Relaxed structures from a DFT study of interstitial O near the interface of monoclinic HfO2(001) on amorphous SiO2

They can include metastable forms and reference structures, such as a clean host or a free molecule. Learned potentials proposed many of the starting structures, and made any amorphous part.

A periodic cell (Hf50O179Si39), relaxed in HSE06:
268
Lattice="11.4649 0 0 0.1224 11.5557 0 0 0 26.6217" pbc="T T T"
O 10.502 1.834 0.094
O 0.527 4.079 0.051
O 2.878 8.638 0.101
O 7.938 8.833 0.113
O 3.453 11.318 0.084
O 1.178 6.732 0.204
O 6.146 4.149 0.3
O 2.778 2.291 0.508
O 9.641 5.296 0.53
O 0.589 9.306 0.508
O 7.45 0.264 0.597
Hf 5.684 11.403 0.676
O 5.453 6.995 0.81
Hf 3.538 6.777 0.963
Hf 10.001 9.014 0.97
Hf 0.783 2.232 1.217
Hf 7.748 4.497 1.235
Hf 9.12 0.795 1.381
Hf 4.721 3.191 1.382
Hf 0.129 5.586 1.583
Hf 2.409 10.099 1.554
O 3.599 4.891 1.748
Hf 6.827 7.993 1.693
O 1.196 0.313 1.774
O 8.313 2.698 1.798
O 5.847 9.724 1.882
O 10.632 7.355 2.002
O 5.468 1.451 2.356
O 10.13 10.698 2.389
O 0.908 3.777 2.539
O 7.751 6.165 2.466
O 3.297 8.359 2.583
O 10.824 1.747 2.731
O 8.625 8.673 2.72
O 6.302 4.017 2.815
O 1.682 6.279 2.815
O 3.86 10.965 2.768
O 8.143 0.569 3.236
O 3.542 2.858 3.224
O 10.338 5.124 3.234
O 1.253 9.738 3.271
O 5.929 7.6 3.539
Hf 0.213 0.001 3.648
Hf 7.152 2.293 3.669
Hf 2.615 4.619 3.69
Hf 9.501 6.975 3.708
Hf 4.846 9.355 3.752
Hf 3.954 1.054 4.016
Hf 1.777 7.933 4.139
Hf 8.68 10.329 4.078
Hf 10.863 3.352 4.153
Hf 6.313 5.674 4.176
O 1.931 0.796 4.401
O 6.668 10.101 4.414
O 8.86 3.035 4.498
O 4.315 5.405 4.456
O 11.227 7.571 4.566
O 5.853 1.314 5.025
O 10.548 10.552 5.042
O 1.31 3.635 5.099
O 8.233 5.939 5.119
O 3.662 8.247 5.175
O 11.154 1.466 5.335
O 4.356 10.745 5.325
O 6.613 3.751 5.367
O 2.07 6.073 5.411
O 8.946 8.397 5.387
O 8.284 11.422 5.837
O 3.596 2.035 5.901
O 1.375 8.966 5.925
O 10.499 4.375 5.953
O 5.977 6.423 6.084
Hf 6.27 11.062 6.219
Hf 1.594 1.731 6.286
Hf 8.485 4.042 6.339
Hf 3.93 6.349 6.379
Hf 10.864 8.616 6.355
Hf 9.9 0.418 6.707
Hf 5.307 2.769 6.718
O 6.164 8.801 6.683
Hf 0.778 5.053 6.787
Hf 7.72 7.315 6.767
Hf 3.121 9.651 6.756
O 2.139 11.439 7.04
O 4.327 4.515 7.132
O 8.986 2.244 7.152
O 11.33 6.843 7.23
O 7.193 9.533 7.402
O 6.199 1.074 7.647
O 10.871 10.279 7.635
O 1.649 3.338 7.715
O 8.564 5.65 7.747
O 3.95 7.926 7.803
O 0.1 1.282 7.949
O 4.805 10.516 7.926
O 7.017 3.629 7.984
O 2.433 5.895 8.045
O 9.395 8.158 8.059
O 8.789 0.052 8.503
O 4.284 2.438 8.546
O 2.001 9.304 8.51
O 11.151 4.691 8.607
O 6.694 7.074 8.648
Hf 7.908 1.869 8.901
Hf 5.671 8.816 8.948
Hf 1.08 11.107 8.873
Hf 3.317 4.205 8.979
Hf 10.249 6.5 9.076
Hf 4.702 0.597 9.285
Hf 0.155 2.885 9.372
Hf 7.104 5.218 9.415
Hf 9.352 9.816 9.381
Hf 2.493 7.549 9.451
O 2.704 0.261 9.661
O 5.101 4.924 9.843
O 9.635 2.415 9.88
O 0.531 7.093 9.931
O 7.4 9.427 9.883
O 6.587 0.844 10.249
O 11.234 10.132 10.193
O 2.015 3.186 10.306
O 8.963 5.353 10.36
O 4.448 7.761 10.383
O 0.468 0.987 10.55
O 7.328 3.301 10.518
O 5.142 10.243 10.514
O 2.845 5.61 10.641
O 9.701 7.889 10.768
O 4.316 1.625 11.065
O 2.112 8.827 11.106
O 8.964 10.964 11.144
O 11.251 3.875 11.246
Hf 2.321 1.214 11.524
O 6.728 6.155 11.512
Hf 9.213 3.631 11.574
Hf 4.724 5.93 11.624
Hf 0.115 8.24 11.724
Hf 7.073 10.438 11.657
Hf 6.13 2.197 11.786
Hf 10.754 11.537 11.832
Hf 3.849 9.473 11.891
Hf 1.55 4.598 12.031
O 3.012 11.142 12.338
Hf 8.415 7.048 12.431
O 5.015 3.869 12.474
O 7.582 8.795 12.518
O 1.466 6.862 12.578
O 11.027 9.839 12.703
O 9.636 1.652 12.801
O 2.545 2.899 12.841
O 7.201 0.681 12.887
O 7.617 3.079 13.027
O 4.009 7.705 12.983
O 9.356 4.955 13.069
O 5.44 10.516 13.098
O 0.684 0.652 13.162
O 10.492 7.077 13.218
O 3.296 5.386 13.273
Si 4 3.129 13.535
O 4.785 1.619 13.59
Si 8.248 1.716 13.644
Si 2.726 6.878 13.588
O 0.47 4.771 13.654
Si 10.585 5.572 13.947
Si 5.025 0.075 14.236
O 1.602 9.82 14.272
O 8.077 6.879 14.405
Si 0.811 11.272 14.47
O 3.902 3.524 15.053
O 2.319 7.408 15.063
O 10.771 10.995 15.058
O 3.902 11.105 15.072
O 8.193 1.696 15.266
O 6.129 0.265 15.386
O 10.398 5.342 15.543
Si 1.629 8.798 15.54
O 8.98 9.066 15.581
O 1.48 0.394 15.735
Si 8.236 7.627 15.804
O 11.555 8.641 15.981
Si 10.359 9.751 16.022
Si 6.888 1.398 16.233
Si 2.887 11.137 16.308
O 6 2.751 16.442
O 6.781 7.839 16.447
Si 4.606 3.592 16.49
O 2.479 9.598 16.675
O 4.773 5.167 16.783
O 9.038 6.852 17.009
Si 10.261 5.806 17.082
O 3.531 2.975 17.512
O 10.236 10.312 17.514
O 3.394 0.332 17.577
O 0.167 6.519 17.561
O 7.21 0.785 17.691
O 4.58 7.715 17.673
Si 6.089 8.32 17.804
Si 4.209 6.154 17.94
O 6.33 9.906 17.874
O 2.633 5.994 18.144
O 10.027 4.647 18.233
Si 3.074 1.705 18.378
O 1.502 1.735 18.71
Si 7.039 11.093 18.712
Si 1.204 6.354 18.778
Si 10.067 10.592 19.078
O 6.655 7.711 19.209
O 4.992 5.665 19.263
O 10.751 0.38 19.44
O 8.472 10.708 19.376
O 1.31 7.714 19.621
O 3.977 1.74 19.698
Si 10.718 4.37 19.705
O 0.66 5.172 19.735
Si 0.391 1.469 19.861
O 10.747 9.396 19.939
O 5.953 11.401 19.863
O 11.022 2.828 20.03
Si 6.148 6.442 20.068
O 7.388 5.464 20.334
Si 0.726 8.915 20.499
O 1.827 10.114 20.455
Si 4.823 0.792 20.684
O 9.797 4.865 20.941
O 1.192 0.988 21.205
O 5.835 1.719 21.519
O 5.465 6.829 21.494
O 3.809 11.541 21.547
Si 8.331 5.015 21.564
Si 2.207 11.226 21.584
O 5.225 4.201 21.988
O 0.558 8.47 22.051
O 7.748 3.595 22.15
Si 6.247 3.005 22.376
Si 5.033 5.702 22.571
O 8.298 6.186 22.705
O 1.729 10.596 23.02
O 3.543 5.831 23.112
Si 0.757 9.325 23.408
O 6.056 2.481 23.904
O 6.001 5.829 23.86
O 10.787 9.808 23.948
Si 7.392 6.599 23.999
O 10.135 0.693 24.327
O 7.115 8.16 24.261
O 11.254 2.975 24.409
O 1.704 4.695 24.367
O 8.287 10.396 24.492
O 3.529 1.428 24.583
Si 3.217 5.179 24.567
O 1.344 8.403 24.597
O 10.698 5.483 24.758
Si 9.812 10.757 24.795
Si 4.801 2.43 24.898
O 4.128 3.885 24.931
Si 0.331 4.352 25.064
Si 11.102 1.603 25.199
O 8.14 6.019 25.32
Si 7.277 9.408 25.297
O 1.133 1.062 25.668
O 3.459 6.219 25.718
O 5.947 10.192 25.713
Si 9.684 6.205 25.779
Si 2.767 1.088 25.975
O 10.14 7.711 26.006
Si 1.383 8.213 26.194
O 5.202 1.824 26.366
O 9.973 10.758 26.412

A periodic cell (Hf50O179Si39, charge -1, net moment 1 μB), relaxed in HSE06:
268
Lattice="11.4649 0 0 0.1224 11.5557 0 0 0 26.6217" pbc="T T T"
O 10.536 1.806 0.081
O 0.536 4.071 0.063
O 2.899 8.651 0.099
O 7.957 8.847 0.117
O 3.525 11.339 0.126
O 7.473 0.383 0.242
O 1.202 6.734 0.22
O 6.217 4.168 0.383
O 2.777 2.305 0.527
O 9.632 5.274 0.549
O 0.604 9.304 0.515
Hf 5.772 11.43 0.655
O 5.474 7.041 0.764
Hf 3.575 6.789 0.97
Hf 10.023 8.998 0.998
Hf 0.785 2.218 1.242
Hf 9.077 0.711 1.258
Hf 4.772 3.189 1.446
Hf 7.805 4.424 1.356
Hf 0.145 5.584 1.596
Hf 2.439 10.101 1.571
Hf 6.837 8 1.709
O 1.223 0.31 1.786
O 8.363 2.584 1.824
O 3.66 4.912 1.784
O 5.876 9.749 1.892
O 10.647 7.351 2.017
O 5.437 1.405 2.344
O 10.154 10.72 2.383
O 0.922 3.775 2.549
O 7.746 6.146 2.501
O 3.301 8.34 2.573
O 8.641 8.683 2.73
O 7.808 0.27 2.828
O 10.834 1.743 2.752
O 1.688 6.264 2.831
O 3.842 10.929 2.839
O 6.366 3.903 2.904
O 3.55 2.852 3.24
O 10.354 5.131 3.229
O 1.258 9.726 3.266
O 5.907 7.571 3.514
Hf 7.281 2.056 3.692
Hf 2.628 4.614 3.709
Hf 9.495 6.979 3.726
Hf 0.33 11.549 3.655
Hf 4.849 9.336 3.765
Hf 3.973 1.047 4.035
Hf 1.768 7.929 4.138
Hf 8.643 10.371 4.127
Hf 10.867 3.357 4.156
Hf 6.333 5.626 4.2
O 1.943 0.784 4.42
O 8.845 3.19 4.435
O 4.328 5.378 4.495
O 6.64 10.059 4.497
O 11.233 7.551 4.576
O 8.599 0.819 5
O 5.853 1.284 5.043
O 10.584 10.5 5.041
O 1.32 3.649 5.112
O 8.219 5.936 5.138
O 3.644 8.238 5.17
O 11.192 1.485 5.342
O 2.071 6.078 5.426
O 8.946 8.35 5.363
O 4.353 10.699 5.377
O 6.598 3.808 5.472
O 3.604 2.047 5.91
O 1.361 8.962 5.928
O 10.508 4.388 5.964
O 5.956 6.558 6.069
O 8.294 10.829 6.243
Hf 1.599 1.743 6.285
Hf 8.481 4.08 6.347
Hf 10.828 8.657 6.329
Hf 6.219 10.934 6.349
Hf 3.933 6.355 6.382
Hf 9.858 0.475 6.671
Hf 5.325 2.757 6.722
Hf 0.767 5.083 6.794
Hf 7.689 7.349 6.788
Hf 3.083 9.646 6.752
O 6.591 9.05 7.093
O 2.134 11.447 7.054
O 8.987 2.295 7.185
O 4.346 4.527 7.158
O 11.3 6.872 7.245
O 10.873 10.296 7.649
O 6.218 1.044 7.668
O 1.644 3.367 7.726
O 8.563 5.663 7.787
O 3.978 7.955 7.788
O 0.098 1.307 7.944
O 7.007 3.63 8.037
O 9.331 8.211 8.03
O 4.768 10.527 7.955
O 2.439 5.92 8.055
O 1.993 9.306 8.523
O 8.876 0.15 8.568
O 4.277 2.429 8.554
O 11.145 4.72 8.633
O 6.665 7.033 8.716
Hf 7.91 1.896 8.926
Hf 1.062 11.123 8.861
Hf 3.309 4.204 8.976
Hf 5.649 8.787 8.955
Hf 10.22 6.527 9.06
Hf 4.69 0.603 9.3
Hf 9.372 9.869 9.328
Hf 0.146 2.901 9.37
Hf 7.089 5.204 9.45
Hf 2.474 7.557 9.455
O 2.694 0.258 9.678
O 7.377 9.581 9.69
O 9.633 2.461 9.902
O 5.082 4.891 9.88
O 0.515 7.111 9.93
O 11.243 10.133 10.209
O 6.574 0.851 10.272
O 2.006 3.174 10.317
O 8.947 5.393 10.426
O 4.406 7.729 10.409
O 0.449 0.994 10.547
O 5.125 10.222 10.526
O 7.331 3.296 10.566
O 2.816 5.594 10.646
O 9.682 7.916 10.735
O 4.307 1.622 11.087
O 2.098 8.84 11.119
O 8.958 10.946 11.145
O 11.245 3.881 11.269
Hf 2.305 1.206 11.524
O 6.697 6.111 11.542
Hf 9.211 3.634 11.603
Hf 4.695 5.923 11.633
Hf 7.051 10.458 11.59
Hf 0.102 8.258 11.707
Hf 6.12 2.2 11.811
Hf 10.741 11.532 11.826
Hf 3.836 9.468 11.908
Hf 1.544 4.589 12.034
O 7.497 8.744 12.342
Hf 8.407 7.026 12.363
O 3.018 11.147 12.366
O 4.996 3.85 12.511
O 1.449 6.878 12.576
O 11.009 9.844 12.721
O 9.626 1.644 12.812
O 7.193 0.667 12.891
O 2.526 2.885 12.857
O 3.988 7.717 13.018
O 7.603 3.068 13.067
O 9.338 4.946 13.108
O 5.454 10.501 13.093
O 0.677 0.652 13.153
O 10.477 7.073 13.178
O 3.274 5.393 13.281
O 4.766 1.591 13.62
Si 3.98 3.095 13.55
Si 2.7 6.883 13.592
Si 8.238 1.698 13.655
O 0.468 4.785 13.665
Si 10.582 5.588 13.939
Si 5.024 0.042 14.238
O 1.59 9.816 14.275
O 8.073 6.945 14.36
Si 0.813 11.275 14.46
O 3.873 3.506 15.066
O 2.284 7.398 15.074
O 3.922 11.028 15.085
O 10.78 11.02 15.076
O 8.188 1.668 15.281
O 6.122 0.242 15.398
O 10.404 5.381 15.541
Si 1.597 8.791 15.539
O 8.95 9.117 15.583
O 1.508 0.401 15.708
Si 8.222 7.662 15.77
O 11.517 8.639 15.962
Si 10.346 9.772 16.021
Si 6.878 1.377 16.238
Si 2.887 11.114 16.299
O 5.987 2.731 16.445
O 6.764 7.852 16.42
Si 4.593 3.574 16.492
O 2.433 9.592 16.686
O 4.766 5.149 16.781
O 9.023 6.887 16.983
Si 10.248 5.844 17.074
O 3.523 2.962 17.524
O 10.243 10.316 17.523
O 3.397 0.314 17.566
O 0.146 6.559 17.575
O 7.197 0.772 17.703
O 4.57 7.703 17.658
Si 6.08 8.31 17.788
Si 4.195 6.144 17.928
O 6.314 9.895 17.886
O 2.616 5.989 18.123
O 10.017 4.674 18.216
Si 3.07 1.68 18.375
O 1.497 1.699 18.705
Si 7.03 11.078 18.722
Si 1.198 6.365 18.773
Si 10.065 10.581 19.088
O 6.651 7.686 19.184
O 4.968 5.658 19.258
O 8.467 10.686 19.379
O 10.735 0.374 19.465
O 1.333 7.719 19.622
O 3.972 1.716 19.695
Si 10.71 4.376 19.683
O 0.651 5.18 19.724
Si 0.385 1.463 19.861
O 10.751 9.384 19.942
O 5.954 11.387 19.882
O 11.024 2.832 19.993
Si 6.137 6.427 20.055
O 7.375 5.444 20.311
Si 0.736 8.912 20.503
O 1.821 10.125 20.455
Si 4.819 0.784 20.695
O 9.787 4.856 20.921
O 1.187 0.995 21.209
O 5.826 1.722 21.52
Si 8.321 5.01 21.548
O 5.463 6.827 21.479
Si 2.199 11.23 21.593
O 3.802 11.54 21.559
O 5.22 4.204 21.982
O 7.742 3.591 22.138
O 0.582 8.455 22.051
Si 6.24 3.009 22.381
Si 5.034 5.707 22.569
O 8.294 6.191 22.672
O 1.72 10.592 23.021
O 3.545 5.848 23.109
Si 0.763 9.308 23.414
O 6.013 5.831 23.843
O 6.058 2.491 23.907
O 10.78 9.772 23.928
Si 7.408 6.599 23.987
O 10.184 0.663 24.319
O 7.131 8.156 24.252
O 11.313 2.944 24.412
O 1.71 4.711 24.374
O 8.295 10.379 24.468
O 3.55 1.44 24.607
Si 3.221 5.199 24.57
O 1.355 8.399 24.605
O 10.697 5.448 24.775
Si 9.819 10.736 24.777
Si 4.81 2.456 24.916
O 4.147 3.913 24.915
Si 0.347 4.334 25.079
Si 11.154 1.569 25.199
O 8.161 6.01 25.287
Si 7.286 9.4 25.299
O 1.176 1.013 25.669
O 3.468 6.238 25.717
O 5.941 10.155 25.709
Si 9.683 6.179 25.796
Si 2.804 1.095 26.012
O 10.15 7.682 26.033
Si 1.405 8.213 26.209
O 5.206 1.878 26.388
O 9.985 10.725 26.393

A periodic cell (Hf50O179Si39, charge -1, net moment 1 μB), relaxed in HSE06:
268
Lattice="11.4649 0 0 0.1224 11.5557 0 0 0 26.6217" pbc="T T T"
O 10.521 1.824 0.096
O 0.535 4.076 0.053
O 2.888 8.633 0.103
O 7.948 8.833 0.11
O 3.474 11.316 0.091
O 1.179 6.731 0.198
O 6.163 4.149 0.297
O 2.789 2.29 0.502
O 9.653 5.296 0.525
O 0.601 9.309 0.508
O 7.469 0.258 0.603
Hf 5.701 11.406 0.699
O 5.448 7.004 0.813
Hf 3.536 6.775 0.991
Hf 10.011 9.019 0.974
Hf 0.799 2.228 1.225
Hf 7.763 4.49 1.238
Hf 9.133 0.798 1.395
Hf 4.742 3.187 1.395
Hf 0.143 5.585 1.588
Hf 2.433 10.095 1.566
Hf 6.832 7.991 1.696
O 1.219 0.315 1.771
O 8.331 2.695 1.792
O 3.619 4.88 1.75
O 5.871 9.731 1.892
O 10.643 7.354 1.992
O 5.49 1.44 2.356
O 10.14 10.697 2.373
O 0.924 3.775 2.539
O 7.758 6.163 2.454
O 3.315 8.36 2.584
O 10.84 1.745 2.731
O 8.637 8.671 2.715
O 6.312 4.008 2.811
O 1.713 6.275 2.799
O 3.881 10.961 2.785
O 3.568 2.848 3.233
O 10.352 5.126 3.227
O 8.166 0.574 3.256
O 1.266 9.737 3.261
O 5.941 7.6 3.532
Hf 0.236 0.002 3.652
Hf 7.156 2.288 3.691
Hf 2.634 4.61 3.699
Hf 9.516 6.98 3.708
Hf 4.876 9.365 3.783
Hf 3.989 1.041 4.051
Hf 1.796 7.935 4.142
Hf 8.687 10.324 4.086
Hf 10.876 3.355 4.158
Hf 6.32 5.673 4.168
O 1.95 0.79 4.41
O 6.687 10.093 4.437
O 8.873 3.043 4.489
O 4.326 5.407 4.453
O 11.243 7.568 4.552
O 5.876 1.327 5.036
O 10.565 10.563 5.008
O 1.322 3.646 5.096
O 8.241 5.938 5.098
O 3.674 8.251 5.172
O 11.173 1.483 5.329
O 6.622 3.771 5.364
O 2.083 6.084 5.407
O 8.966 8.398 5.378
O 4.394 10.736 5.354
O 3.603 2.046 5.904
O 10.512 4.387 5.947
O 1.384 8.969 5.905
O 8.321 11.365 5.882
O 5.982 6.463 6.059
Hf 1.607 1.738 6.296
Hf 8.494 4.053 6.335
Hf 10.876 8.637 6.345
Hf 6.351 10.967 6.346
Hf 3.944 6.372 6.387
Hf 9.928 0.448 6.711
Hf 5.319 2.764 6.716
Hf 7.725 7.299 6.749
Hf 0.782 5.08 6.79
O 6.377 8.879 6.8
Hf 3.137 9.668 6.762
O 2.124 11.444 7.036
O 8.974 2.263 7.129
O 4.348 4.533 7.135
O 11.317 6.867 7.231
O 10.891 10.301 7.568
O 6.201 1.102 7.652
O 1.659 3.367 7.709
O 8.59 5.642 7.742
O 3.99 7.949 7.796
O 0.121 1.313 7.94
O 4.726 10.532 7.944
O 7.017 3.653 7.978
O 2.446 5.921 8.033
O 9.339 8.175 8.056
O 7.312 10.158 8.055
O 4.274 2.443 8.543
O 1.98 9.299 8.49
O 8.965 0.194 8.587
O 11.168 4.719 8.612
O 6.687 7.042 8.626
Hf 7.905 1.9 8.908
Hf 5.766 8.859 8.921
Hf 1.037 11.09 8.865
Hf 3.324 4.215 8.972
Hf 10.239 6.522 9.085
Hf 4.698 0.595 9.287
Hf 9.138 9.845 9.343
Hf 0.156 2.906 9.369
Hf 7.11 5.222 9.404
Hf 2.507 7.569 9.438
O 2.685 0.241 9.674
O 9.637 2.481 9.876
O 5.107 4.935 9.852
O 0.536 7.112 9.914
O 11.117 10.134 10.124
O 6.586 0.874 10.23
O 7.395 9.1 10.195
O 2.015 3.185 10.303
O 8.957 5.336 10.338
O 4.428 7.776 10.393
O 0.446 0.984 10.528
O 7.319 3.314 10.525
O 5.183 10.268 10.527
O 2.838 5.609 10.625
O 9.71 7.811 10.819
O 4.302 1.623 11.068
O 2.083 8.874 11.079
O 8.878 10.961 11.136
O 11.258 3.888 11.257
Hf 2.3 1.21 11.511
Hf 9.207 3.653 11.572
Hf 4.727 5.965 11.605
O 6.728 6.207 11.56
Hf 0.096 8.242 11.704
Hf 6.122 2.189 11.774
Hf 7.068 10.349 11.779
Hf 10.703 11.527 11.762
Hf 3.825 9.494 11.853
Hf 1.555 4.606 12.022
O 3.016 11.164 12.364
O 5.01 3.866 12.463
O 1.464 6.878 12.546
Hf 8.416 7.08 12.487
O 11.014 9.858 12.665
O 9.613 1.639 12.779
O 2.536 2.904 12.841
O 7.71 8.858 12.801
O 7.171 0.678 12.905
O 7.615 3.083 13.025
O 3.984 7.76 12.987
O 0.637 0.634 13.125
O 9.377 4.985 13.063
O 5.411 10.486 13.141
O 3.308 5.42 13.253
O 10.504 7.114 13.285
Si 3.998 3.127 13.518
O 4.774 1.618 13.595
Si 8.234 1.712 13.631
Si 2.715 6.901 13.566
O 0.489 4.802 13.662
Si 10.599 5.593 13.961
Si 4.993 0.078 14.243
O 1.563 9.796 14.25
Si 0.752 11.241 14.421
O 8.086 6.803 14.469
O 3.91 3.547 15.035
O 10.718 10.952 15.029
O 2.293 7.395 15.053
O 3.858 11.142 15.08
O 8.177 1.69 15.259
O 6.096 0.26 15.401
Si 1.601 8.784 15.524
O 10.407 5.322 15.558
O 1.404 0.366 15.706
O 8.951 9.028 15.659
Si 8.225 7.576 15.848
O 11.534 8.622 15.989
Si 10.339 9.731 16.029
Si 6.875 1.394 16.224
Si 2.821 11.139 16.29
O 5.989 2.748 16.449
Si 4.597 3.591 16.477
O 6.765 7.791 16.485
O 2.45 9.59 16.655
O 4.767 5.16 16.801
Si 10.261 5.774 17.096
O 9.024 6.802 17.059
O 3.51 2.964 17.486
O 10.263 10.333 17.514
O 3.308 0.322 17.578
O 0.158 6.502 17.582
O 7.211 0.782 17.683
O 4.559 7.714 17.694
Si 6.071 8.316 17.82
O 6.324 9.902 17.869
Si 4.201 6.149 17.953
O 10.044 4.608 18.246
O 2.626 5.976 18.16
Si 3.044 1.709 18.367
O 1.48 1.778 18.73
Si 7.041 11.09 18.699
Si 1.2 6.343 18.792
Si 10.073 10.595 19.076
O 6.63 7.73 19.239
O 4.983 5.669 19.28
O 8.475 10.7 19.363
O 10.746 0.385 19.46
O 1.312 7.708 19.626
O 3.972 1.732 19.673
Si 10.719 4.362 19.727
O 0.66 5.165 19.759
Si 0.384 1.475 19.884
O 10.752 9.398 19.939
O 5.96 11.404 19.856
O 11.01 2.826 20.089
Si 6.134 6.451 20.086
O 7.38 5.476 20.34
Si 0.73 8.913 20.499
O 1.832 10.111 20.452
Si 4.823 0.798 20.666
O 9.79 4.882 20.947
O 1.199 0.982 21.214
O 5.828 1.736 21.497
O 5.456 6.836 21.513
O 3.817 11.542 21.535
Si 8.323 5.026 21.569
Si 2.217 11.22 21.583
O 5.218 4.208 21.998
O 7.742 3.603 22.148
O 0.568 8.467 22.05
Si 6.241 3.01 22.374
Si 5.031 5.707 22.591
O 8.294 6.197 22.707
O 1.746 10.586 23.017
O 3.542 5.842 23.132
Si 0.766 9.321 23.409
O 6.059 2.469 23.895
O 6.007 5.829 23.871
O 10.794 9.81 23.931
Si 7.395 6.607 24.01
O 10.148 0.69 24.323
O 7.112 8.167 24.265
O 11.262 2.968 24.414
O 1.71 4.684 24.37
O 8.296 10.394 24.484
O 3.543 1.419 24.586
Si 3.219 5.175 24.584
O 1.353 8.405 24.599
O 10.704 5.478 24.755
Si 9.821 10.754 24.79
Si 4.812 2.425 24.903
O 4.14 3.88 24.918
Si 0.336 4.347 25.07
Si 11.117 1.593 25.203
O 8.152 6.024 25.319
Si 7.285 9.415 25.304
O 1.149 1.047 25.657
O 3.461 6.205 25.741
O 5.958 10.202 25.717
Si 9.697 6.209 25.78
Si 2.78 1.081 25.98
O 10.15 7.716 25.996
Si 1.392 8.214 26.199
O 5.219 1.826 26.368
O 9.988 10.751 26.401
